DFT (r2SCAN) gives PbZrO3 (space group #11) (at a pressure of 12 GPa) a unit cell dimension a of 5.459 angstrom, a lattice parameter b of 3.383 angstrom, a c lattice constant of 6.948 angstrom, a crystallographic density Dx of 9.011 g/cm3, an average nearest-neighbor distance of 2.116 angstrom and a shortest Zr–X distance (X in the first shell) of 2.063 angstrom. When PbZrO3 (Pbam) at ambient pressure is measured, the density is 8.3 g/cm³.